Ti cluster (n = 2) deposited on α-cristobalite SiO2(101) with 4.9 Q³ (single) silanols per nm², lowest form found, unreacted with the surface | rev-vdW-DF2 (remark: the same calculation in r2SCAN+rVV10 missed its lab check; may include a change of the surface itself; an atom lies within the surface; rests on an intact structure that is metastable against reacting with the surface; the flat form isn't level) | binding energy per atom against isolated adatoms (positive if bound) 1.61 eV | energy to detach one atom as an isolated adatom 3.21 eV | energy per atom relative to the bulk metal 2.55 eV | binding energy per atom against free atoms (positive if bound) 2.84 eV
a 2-atom Co cluster on Si(110), with one H on each top Si atom, lowest form found, including any reaction with the surface | DFT-PBEsol (remark: the same calculation in r2SCAN+rVV10 missed its lab check; it reacts with the surface, and a lower structure may well be missing) | binding energy per atom against isolated adatoms (positive if bound) 0.40 eV | energy per atom relative to the bulk metal 1.10 eV | binding energy per atom against free atoms (positive if bound) 4.72 eV
Ag_4 on TiN(111) with the next N plane completely substituted by F, lowest form found, unreacted with the surface | RPBE (remark: the same calculation in r2SCAN+rVV10 missed its lab check; a larger cell may hold a lower, longer shape; a cluster changed between flat and heaped in this method; an idealized termination; the flat form isn't level) | binding energy per atom against isolated adatoms (positive if bound) 0.98 eV | energy to detach one atom as an isolated adatom 1.53 eV | energy per atom relative to the bulk metal 1.02 eV | binding energy per atom against free atoms (positive if bound) 0.99 eV | energy to split into adsorbed clusters of 2 and 2 atoms 0.79 eV
In_3 supported on hydroxylated α-Al2O3 (0001) with 15.3 bridging OH/nm², lowest form found, unreacted with the surface | r²SCAN+rVV10 (remark: this method missed its lab check) | binding energy per atom against isolated adatoms (positive if bound) 0.50 eV | energy to detach one atom as an isolated adatom 0.86 eV | binding energy per atom against free atoms (positive if bound) 1.49 eV
supported Mo_6 cluster on a single layer of MoS2, lowest form found, unreacted with the surface | DFT-PBEsol (remark: the same calculation in r2SCAN+rVV10 missed its lab check) | binding energy per atom against isolated adatoms (positive if bound) 2.67 eV | energy per atom relative to the bulk metal 2.47 eV | binding energy per atom against free atoms (positive if bound) 4.65 eV | energy to split into adsorbed clusters of 3 and 3 atoms 5.51 eV